Within r2SCAN+rVV10, a pseudomorphic Co overlayer on bare WC(0001)-W (remark: this method missed its lab check on wetting) is found to have a mean adatom binding energy in the first ML, gas-phase atom reference (positive = bound) of 4.86 eV.
a pseudomorphic Nb film on Ti(0001) was studied in rev-vdW-DF2 (remark: the same calculation in r2SCAN+rVV10 missed its lab check on wetting; the program warned about an electronic state; the slab's magnetism may be an artefact), where its mean adatom binding energy in the first ML, gas-phase atom reference (positive = bound) equals 7.12 eV.
Within r2SCAN+rVV10 in VASP, a pseudomorphic Zn film on Cu(110) (remark: this method missed its lab check on wetting) is found to have a mean adatom binding energy in the first ML, gas-phase atom reference (positive = bound) of 2.20 eV and a subsurface burial energy of the first monolayer, per atom (negative if burial is favored) of 0.24 eV.
Within rev-vdW-DF2, a pseudomorphic Nb film on Rh(110) (remark: the same calculation in r2SCAN+rVV10 missed its lab check on wetting; the program warned about an electronic state) is found to have a mean adatom binding energy in the first ML, gas-phase atom reference (positive = bound) of 7.95 eV.
pseudomorphic Ni on Co(0001) was studied in rev-vdW-DF2 (remark: the same calculation in r2SCAN+rVV10 missed its lab check on wetting; the program warned about an electronic state), where its mean adatom binding energy in the first ML, gas-phase atom reference (positive = bound) equals 5.00 eV.
a pseudomorphic Pt overlayer on clean TaC(100) was studied in DFT-PBEsol (remark: the same calculation in r2SCAN+rVV10 missed its lab check on wetting; the program warned about an electronic state), where its mean adatom binding energy in the first ML, gas-phase atom reference (positive = bound) equals 5.91 eV.
Within r2SCAN+rVV10, a pseudomorphic Co film on Fe(100) (remark: this method missed its lab check on wetting) is found to have a mean adatom binding energy in the first ML, gas-phase atom reference (positive = bound) of 4.94 eV and a subsurface burial energy of the first monolayer, per atom (negative if burial is favored) of -0.32 eV.
Within DFT-PBEsol, a pseudomorphic Nb film on Pd(100) (remark: the same calculation in r2SCAN+rVV10 missed its lab check on wetting; the program warned about an electronic state) is found to have a mean adatom binding energy in the first ML, gas-phase atom reference (positive = bound) of 7.67 eV.
Within rev-vdW-DF2, pseudomorphic Nb on bare cubic TaN(100) (remark: the same calculation in r2SCAN+rVV10 missed its lab check on wetting; the program warned about an electronic state; depends on the slab's thickness, as the crystal is unstable; a soft, vacancy-free slab, unlike the real crystal; the slab's layers can slide, which moves energies by 0.2 eV) is found to have a mean adatom binding energy in the first ML, gas-phase atom reference (positive = bound) of 6.95 eV.
Within rev-vdW-DF2, a pseudomorphic Nb film on Ag(100) (remark: the same calculation in r2SCAN+rVV10 missed its lab check on wetting; the program warned about an electronic state) is found to have a mean adatom binding energy in the first ML, gas-phase atom reference (positive = bound) of 5.96 eV.
Within RPBE, a pseudomorphic Pd film on Pt(110) (remark: the same calculation in r2SCAN+rVV10 missed its lab check on wetting) is found to have a mean adatom binding energy in the first ML, gas-phase atom reference (positive = bound) of 3.37 eV and a subsurface burial energy of the first monolayer, per atom (negative if burial is favored) of 0.24 eV.
Within r2SCAN+rVV10, pseudomorphic Pd on Cu(111) (remark: this method missed its lab check on wetting) is found to have a mean adatom binding energy in the first ML, gas-phase atom reference (positive = bound) of 4.44 eV and a subsurface burial energy of the first monolayer, per atom (negative if burial is favored) of 0.13 eV.
Within DFT-PBEsol, a pseudomorphic V film on Rh(110) (remark: the same calculation in r2SCAN+rVV10 missed its lab check on wetting; the program warned about an electronic state) is found to have a mean adatom binding energy in the first ML, gas-phase atom reference (positive = bound) of 6.68 eV.
pseudomorphic Co on Rh(111) was studied in r2SCAN+rVV10 (remark: this method missed its lab check on wetting; the slab's magnetism may be an artefact), where its mean adatom binding energy in the first ML, gas-phase atom reference (positive = bound) equals 4.78 eV and its subsurface burial energy of the first monolayer, per atom (negative if burial is favored) equals -0.30 eV.
Within rev-vdW-DF2, a pseudomorphic Ni film on Ir(100) (remark: the same calculation in r2SCAN+rVV10 missed its lab check on wetting; the program warned about an electronic state) is found to have a mean adatom binding energy in the first ML, gas-phase atom reference (positive = bound) of 5.21 eV.
Within rev-vdW-DF2, a pseudomorphic V film on Co(0001) (remark: the same calculation in r2SCAN+rVV10 missed its lab check on wetting; the program warned about an electronic state) is found to have a mean adatom binding energy in the first ML, gas-phase atom reference (positive = bound) of 5.21 eV.